Calculated properties

| compound | symmetry | case | functional | remark | result |
|---|---|---|---|---|---|
| dissociation of SiHOC(CH3)(CHC(CH3)(O))* into acac* and SiH* on Si-terminated NiSi2(111) | - | acac: acetylacetonate | rev-vdW-DF2 | - | breaking O-Si bond distance at the TS 2.15 Å; TS imaginary mode frequency with a frozen slab (absolute value) 191 cm^-1; net Bader charge on the adsorbate in the activated complex -1.01 e; ΔE_ZPE‡ for the forward reaction -0.08 eV |
| SiO2(101) (α-cristobalite, single SiOH: 4.9 nm⁻²) | - | C atom (in C9H16HfN2; bonded to 2 H and N) of the adsorbed product of the step O-Hf(C5H5)(NMe2)2* + H → O-Hf(C5H5)(NMe2)(NMeCH2)* + H2 (earlier: HfCp(NMe2)3 binds at O-H and loses NMe2 as HNMe2), adsorbate coverage of 0.61 per nm² | r2SCAN+rVV10 | the product may have lower forms | interatomic distance between bonded C and H atoms 1.08 Å; interatomic distance between bonded C and N atoms 1.36 Å; height along the surface normal, measured from the adsorbate-free slab's topmost heavy atom 3.0 Å |
| (0001) face of 4H-SiC with every outermost silicon atom terminated by a single OH | - | etch step (*C)3Si(OH) + HF(g) → (*C)2SiF(OH) + *CH (HF breaking the Si-C back bond), 0.98 nm² supercell | r2SCAN+rVV10 | on the hexagonally stacked one of this polytype's two terraces; charges from the smooth valence density | QTAIM charge of the reacting C atom in the transition state -2.60 e; QTAIM charge of the reacting Si atom in the transition state 2.88 e; QTAIM charge of the reacting F atom in the transition state -0.80 e; QTAIM charge of the reacting H atom in the transition state 0.56 e |
| atomic N adsorbed on Si-terminated HfSi(210) (axes b < c < a) | - | - | r2SCAN+rVV10//rev-vdW-DF2 | the same calculation in rev-vdW-DF2 missed its lab check | ΔE_form (ref. NH3(g) and H2(g)) -0.43 eV |
| cubic scandium trialuminide | Pm-3m | indium impurity atoms dissolved, element-rich limits at μ_i = μ_i(pure element) or where a vacancy formation energy reaches zero, other compounds neglected | optB86b-vdW on r2SCAN geometries | the same calculation in r2SCAN missed its lab check | Al-rich equilibrium activation enthalpy of diffusion via V_Al, with its most stable site as the zero of energy 2.28 eV; equilibrium activation energy for diffusion by the Al vacancy mechanism, relative to its most stable site (Sc-rich limit) 1.64 eV |
| amorphous InGaZnO4 of low density (5.53 g/cm³) | - | O atom (bonded to 1 In, 1 Ga and 1 Zn; 2.84 Å from the defect) at an O vacancy (charge 0; the missing O was bonded to 3 In and 1 Ga; nearest metals In at 1.5 Å, Ga at 1.8 Å, In at 2.6 Å, In at 2.7 Å and Ga at 3.2 Å) | DFT (r2SCAN) | not checked against measurements; a learned potential made the glass; includes a lasting rearrangement of the glass; with the core hole its sign may differ | O 1s binding energy shift in the initial-state approximation, relative to the O mean in the pristine film -0.39 eV; ΔE_B(O 1s, initial state) with respect to the same site in the defect-free cell -0.13 eV |
| CH3I/CoAl(110) with mixed Al/Co termination | - | - | detailed balance with unit sticking on RPBE//rev-vdW-DF2 | the same calculation in rev-vdW-DF2 missed its lab check on binding energies | lg(k_des/s⁻¹) at T = 200 °C 12.9; lg(k_des/s⁻¹) at T = 300 °C 13.3; lg(k_des/s⁻¹) at T = 400 °C 13.5 |
| gaseous LaCl2(OiPr) | - | name: dichloro(isopropoxo)lanthanum | binary-encounter-Bethe (BEB) theory on Hartree-Fock orbitals with an ωB97M-V threshold | not checked against measurements; Hartree-Fock's electronic state may differ from DFT's | electron-impact TICS at 10 eV 0.00419 Å²; electron-impact TICS at 12 eV 0.362 Å²; electron-impact TICS at 15 eV 2.78 Å²; electron-impact TICS at 20 eV 7.43 Å²; electron-impact TICS at 30 eV 13.7 Å²; electron-impact TICS at 50 eV 19.2 Å² |
| protonation of adsorbed acac by N2H4* to form Hacac* and NH2NH* on Mo(110) | - | Hacac: acetylacetone (enol), acac: acetylacetonate | optB88-vdW//rev-vdW-DF2 | the same calculation in rev-vdW-DF2 missed its lab check; a lower minimum lies just before the saddle | E_a relative to separately adsorbed reactants 0.78 eV |
| a-InGaZnO (In:Ga:Zn = 2:1:3) | - | O atom (bonded to 2 In, 1 Ga and 1 Zn at 1.90 to 2.17 Å), quenched structure 2, no defects | r2SCAN with semicore states | such values missed their lab check; a learned potential made the glass | nuclear quadrupole coupling constant C_Q of ¹⁷O -1.44 MHz |
| H interstitial in an electrode/dielectric/electrode stack of amorphous Ta2O5 between TiN(001) | - | 1.1 Å from the outermost atomic plane of the electrode at interface 1, 8.6×10¹³ cm⁻² | DFT (r2SCAN) | one site in one model | Bader charge transfer from defect to electrode, in electrons gained by the electrode 0.33; shortest interatomic distance from the H atom to a bonded neighbor, N 1.02 Å; charge state of the H atom by Bader charge partitioning 0.41 e |
| bare Si(001)-2×1 | - | band of the wag of PH2 bonded to Si (one mode per cell) at the reacting site after the step PH3(g) → PH2* + H* (at the two atoms of one dimer (bare Si and bare C)), 2.4 nm² supercell | r2SCAN+rVV10 | the product may have lower forms | share of the assigned vibration in the band 71 % |
| TaN(001)/m-HfO2(001)/TaN(001) stack | - | N atom (bonded to 4 Ta at 2.06 to 2.20 Å; in the electrode's outer plane) in a stack | DFT (r2SCAN) | one small model of the interface; the stack has a lower, rebuilt form | net atomic charge of N from Bader analysis of the ground state -1.65 e |
| intact Zr–O bond near the amorphous ZrO2/amorphous SiO2 interface | - | 2.1 Å into the amorphous ZrO2 from interface 1, total charge 0, reaction: Zr-O + H2O → Zr-OH + H-O | HISS | one path at one site in one model; the bonds that change differ from those named; an end point may not be fully relaxed; may include a change elsewhere in the stack; more than one step, with one saddle converged; the path dips below its end; not checked against measurements | barrier height for the reverse reaction 0.55 eV |
| AbA-BcB-CaC-AcA stacked WSe2 homostructure of 4 layers | - | stacking written from the bottom layer up, anion sites capitalized | rev-vdW-DF2 | not checked against measurements | avg. ESP at layer 2 atoms minus avg. ESP at layer 1 atoms (bottom-up numbering) -42.8 mV; avg. ESP at layer 3 atoms minus avg. ESP at layer 2 atoms (bottom-up numbering) -52.8 mV; avg. ESP at layer 4 atoms minus avg. ESP at layer 3 atoms (bottom-up numbering) -10.8 mV |
| OH-terminated β-Ga2O3(010) with 5.8 terminal and 5.8 bridging hydroxyls per nm² | - | O atom (in ClMoO2; bonded to Mo, and to Ga of the surface; accepting an H bond from O) of the adsorbed product of the step O-H* + MoO2Cl2 → O-MoO2Cl* + HCl, adsorbate coverage of 0.73 per nm² | PBEsol ΔSCF on r2SCAN+rVV10 geometries | its lab check passed, but had no case like this; the product may have lower forms | O 1s core-electron binding energy (CEBE) from the adsorbate-free substrate's vacuum level on a scale anchored to one measured line 536.21 eV; O 1s CLS relative to the substrate component 0.44 eV |